## Ba₃Pd₂Sn₇ (No. 65)
DFT-r2SCAN results
nearest neighbours (Pd–Sn): 2.70 Å
nearest neighbours (Ba–Sn): 3.44 Å

## Ni₄RuAl₅ (No. 123)
DFT-r2SCAN results
shear modulus: 94.5 GPa
Young's modulus: 242 GPa
Poisson ratio: 0.28
density: 6.46 g/cm³
hydrostatic bulk modulus: 183 GPa
universal anisotropy index: 0.82